Computed values

r2SCAN+rVV10 run on hydroxylated (101) surface of α-cristobalite SiO₂, 4.9 OH nm⁻², all single silanols, reaction Ta-O-H* + HfCl4 → Ta-O-HfCl3* + HCl (next cycle's ligand exchange; following O-H* + TaCl5 → O-TaCl4* + HCl and then O-TaCl4* + H2O → O-TaCl3(OH)* + HCl and then O-TaCl3(OH)* + H2O → O-TaCl2(OH)2* + HCl and then O-TaCl2(OH)2* + H2O → O-TaCl(OH)3* + HCl and then O-TaCl(OH)3* + H2O → O-Ta(OH)4* + HCl; the grafted Ta is bonded to one O and one OH of the surface), 1.63 nm² supercell finished: R(H-Cl) in the transition-state geometry, new bond = 1.43 Å, R(Hf-O) in the transition-state geometry, new bond = 2.17 Å, TS bond length of the O–H bond that is cleaved = 1.39 Å, TS bond length of the Hf–Cl bond that is cleaved = 2.77 Å, lower bound on the imaginary frequency of the transition state = 415 cm⁻¹